We ran ωB97M-V/SMD//B3LYP-D4 with no outer waters on the water-solvated [SnCl(OH)3(H2O)2] complex (distorted octahedral, S = 0) and found that its intrinsic atomic orbital partial charge on tin is 1.84 e, its IAO charge on the Cl ligand is -0.52 e, its mean IAO partial charge on the H₂O ligands is 0.18 e, its mean IAO partial charge on the OH ligands is -0.56 e and its highest IAO charge on any H atom is 0.443 e. We ran ωB97M-V/SMD//B3LYP-D4 with no outer waters on [SnF3(OH)3]²⁻(aq) (geometry: octahedral, multiplicity: 1) and found that its intrinsic atomic orbital partial charge on tin is 2.01 e, its average IAO charge per F ligand is -0.72 e, its mean IAO partial charge on the OH ligands is -0.62 e and its highest IAO charge on any H atom is 0.380 e.